amorphous indium gallium oxide with an atomic In:Ga ratio of 2:1, O atom (bonded to 2 In and 1 Ga; to 2 In and 2 Ga without the defect; 2.13 Å from the defect) at an O vacancy holding one H (charge +1; as H on metal; the missing O was bonded to 3 In and 1 Ga; nearest metals In at 2.2 Å, In at 2.2 Å, In at 2.2 Å, Ga at 2.3 Å and Ga at 4.0 Å) / r2SCAN (remark: such values missed their lab check; a learned potential made the glass) / ¹⁷O quadrupole coupling constant (C_Q) 5.43 MHz / EFG asymmetry parameter η 0.50
amorphous indium gallium oxide with an atomic In:Ga ratio of 1:5, O atom (bonded to 1 In and 2 Ga at 1.87 to 2.09 Å), defect-free, melt-quenched sample 5 / r²SCAN with semicore states (remark: such values missed their lab check; a learned potential made the glass) / ¹⁷O quadrupole coupling constant (C_Q) 4.67 MHz
amorphous indium zinc oxide with an atomic In:Zn ratio of 5:1, O atom (bonded to 3 In at 2.18 to 2.26 Å), defect-free, melt-quenched sample 4 / LAK on r²SCAN geometries (remark: such values missed their lab check; a learned potential made the glass) / ¹⁷O quadrupole coupling constant (C_Q) 1.94 MHz
In-Ga-Zn oxide (amorphous, 1:4:1 metal atomic ratio), O atom (bonded to 3 Ga; 3.74 Å from the defect) at interstitial H (charge +1; as a hydroxyl; nearest metals Ga at 2.4 Å, Ga at 2.4 Å, Ga at 2.8 Å, Zn at 3.0 Å and Ga at 3.1 Å) / HSE06 on r²SCAN geometries (remark: such values missed their lab check; a learned potential made the glass) / ¹⁷O quadrupole coupling constant (C_Q) 5.38 MHz
In-Ga-Zn oxide (amorphous, 3:2:1 metal atomic ratio), O atom (bonded to 1 In, 1 Ga and 1 Zn at 1.87 to 2.09 Å), defect-free, melt-quenched sample 6 / LAK on r²SCAN geometries (remark: such values missed their lab check; a learned potential made the glass) / ¹⁷O quadrupole coupling constant (C_Q) 5.86 MHz
In-Ga-Zn oxide (amorphous, 2:1:3 metal atomic ratio), O atom (bonded to 1 In and 2 Ga; 3.34 Å from the defect) at interstitial H (charge -1; as a hydroxyl; nearest metals Zn at 2.3 Å, Zn at 2.4 Å, Ga at 2.7 Å, Zn at 2.9 Å and Ga at 3.0 Å) / HSE06 on r²SCAN geometries (remark: such values missed their lab check; a learned potential made the glass; it may ionize in a larger cell; metals trap two of the electrons, and in HSE06 such forms are almost never as stable as charge +1) / ¹⁷O quadrupole coupling constant (C_Q) 5.51 MHz
amorphous gallium zinc oxide with an atomic Ga:Zn ratio of 1:1, O atom (bonded to 2 Ga and 1 Zn; 2.91 Å from the defect) at an O vacancy holding one H (charge +1; as H on metal; the missing O was bonded to 1 Ga and 3 Zn; nearest metals Zn at 2.0 Å, Zn at 2.0 Å, Ga at 2.1 Å, Zn at 2.1 Å and Ga at 3.2 Å) / LAK on r²SCAN geometries (remark: such values missed their lab check; a learned potential made the glass) / ¹⁷O quadrupole coupling constant (C_Q) 4.73 MHz